Computed values

| crystal | space group | theory | remark | result |
|---|---|---|---|---|
| As2STeSe | P2/m, no. 10 | MVS | - | harmonic average of the effective mass of holes over crystal directions 0.241 mₑ |
| CaSrGe | F-43m, no. 216 | DFT-LDA | - | harmonic average of the effective mass of holes over crystal directions 0.504 mₑ |
| ordered Cs0.5Rb0.5LiTe | P4mm, no. 99 | GGA-PBEsol | - | harmonic average of the effective mass of holes over crystal directions 0.704 mₑ; modulus of rigidity (Hill average) 10.08 GPa; E_Hill 25.48 GPa; elastic tensor component C11 35.69 GPa; elastic tensor component C12 8.50 GPa |
| Cd2In3GaO8 | R-3m | r²SCAN+D4 | doubtful | harmonic average of the effective mass of holes over crystal directions 1.549 mₑ |
| IrPO4 | I41md | GGA-PBEsol | - | harmonic average of the effective mass of holes over crystal directions 1.838 mₑ; frequency of the highest optical mode at Γ in the computed cell 925.5 cm-1 |
| CdHgZnTe3 | Cm, no. 8 | GGA-PBEsol | doubtful: the gap is so narrow that the bands may be inverted | harmonic average of the effective mass of holes over crystal directions 0.068 mₑ |
| Na6OTe2 | Fm-3m | r²SCAN | - | harmonic average of the effective mass of holes over crystal directions 1.570 mₑ |
| BaSnV2O8 | P-3m1, no. 164 | BEEF-vdW | doubtful | harmonic average of the effective mass of holes over crystal directions 2.210 mₑ |
| Cs2KZrOH5 | I4mm, no. 107 | r²SCAN | - | harmonic average of the effective mass of holes over crystal directions 1.661 mₑ |
| BeCdHgS3 | Cm, no. 8 | r²SCAN | - | harmonic average of the effective mass of holes over crystal directions 0.408 mₑ |
| Cd5S3Te2 | C2 | MVS | - | harmonic average of the effective mass of holes over crystal directions 0.445 mₑ |
| ordered Cd0.75Mg0.25Se0.25Te0.75 | Pmm2, no. 25 | GLLB-SC | - | harmonic average of the effective mass of holes over crystal directions 0.313 mₑ |
| Ag3GaP2O8 | C2/m, no. 12 | r²SCAN | doubtful | harmonic average of the effective mass of holes over crystal directions 2.993 mₑ |
| Cd3Zn2Te5 | Imm2 | r²SCAN+D3(BJ)-ATM | - | harmonic average of the effective mass of holes over crystal directions 0.251 mₑ |
| ordered ZnGe0.5Si0.5SbAs | C2, no. 5 | mBEEF | - | harmonic average of the effective mass of holes over crystal directions 0.107 mₑ; mixing energy relative to Zn2GeSiAs4 and Zn2GeSiSb4 in the I-4 structure 32.01 meV/atom |
| PbBiF5 | C2/c, no. 15 | WC | doubtful | harmonic average of the effective mass of holes over crystal directions 0.578 mₑ |